First-principles data

According to PBE+U, Tb3Eu2In3 (space group No. 193) has a unit-cell parameter a of 9.524 Å and a c-axis length of 6.344 Å.
According to DFT-PBEsol, MgCdZn4O6 (space group No. 156) (+1.5% [1-100] uniaxial strain) has an average transverse strain of -0.540 %.
According to DFT-PBEsol, Ta2VN3 (space group No. 174) (remark: doubtful) has a density of electronic states g(E) within roughly 0.2 eV on either side of the Fermi level of 0.186 states/eV per atom.
According to PET-OMat-S (machine-learned potential), PdNiSi2 (space group No. 31) has a Hill shear modulus of 55.54 GPa, an isotropic Young's modulus in the Voigt–Reuss–Hill (VRH) scheme of 148.3 GPa, a Poisson's ratio (Voigt–Reuss–Hill average) of 0.335, a longitudinal sound velocity vl (polycrystalline) of 5.767 km/s, a vt (polycrystal) of 2.871 km/s and a θD from the mean sound velocity of 401.5 K.
According to LDA (VWN), hexagonal Gd2O3 (space group P-3m1) has a largest on-site spin moment of 6.874 Bohr magnetons.
At the DFT-PBEsol level, Sn4S2SeTe (space group Pmmm) shows a volume per atom of 26.2 A^3/atom.
At the r2SCAN+D3(BJ) level, HfTi3Si4 (space group Pmmm) shows a volume per atom of 14.9 A^3/atom.
According to WC, CaAgAs (space group No. 194) (lattice fixed to that of SrAgAs) (remark: doubtful) has a density of electronic states g(E) within roughly 0.2 eV on either side of the Fermi level of 0.031 states/eV per atom.
According to RPBE, HfZr3Ti2N6 (space group No. 8) (ε_biax = -0.5% in the (001) plane) has a calculated bandgap energy of 0.00 eV.
According to DFT-r2SCAN, Hf3ZrO8 (space group P-1) (P-1 order with 46% unlike pairs) has a calculated bandgap energy of 4.25 eV.
According to MACE-MPA-0 (machine-learned potential), SnGe2O6 (space group C2) (P1 order with 33% unlike pairs) has a formation enthalpy of -1.69 eV per atom.
At the revPBE level, a freestanding sheet of ZrTiAs2Br2 (remark: doubtful) shows a density of electronic states g(E) within roughly 0.2 eV on either side of the Fermi level of 0.384 states/eV per atom.